Simulation summary

Within transition-state theory on rev-vdW-DF2//r2SCAN+rVV10 (no better than guessing on published processes), the initial uptake of methoxo(methyl)bis(methylcyclopentadienyl)hafnium with no inhibitor on uncovered Cu(111) versus uncovered amorphous HfO2 (precursor pressure at the surface 10 Pa) (remark: this method missed its lab check on sticking probabilities; first steps on ideal surfaces, not a film's selectivity; one patch of a glass that a learned potential made; the limits are for a further step that takes 1 s or no time; this approach missed its lab check on selectivity; uptake on Cu(111) may be too high; uptake on bare HfO2 may be too high) is found to have a lower limit of log10 of the uptake rate on Cu(111) over that on bare HfO2 at 150 °C of -11.7, a lower limit of log10 of the uptake rate on Cu(111) over that on bare HfO2 at 250 °C of -10.9, a lower limit of log10 of the uptake rate on Cu(111) over that on bare HfO2 at 350 °C of -10.3, an upper limit of log10[r(Cu(111))/r(bare HfO2)] at 150 °C of -3.4, an upper limit of log10[r(Cu(111))/r(bare HfO2)] at 250 °C of -4.2 and an upper limit of log10[r(Cu(111))/r(bare HfO2)] at 350 °C of -1.9.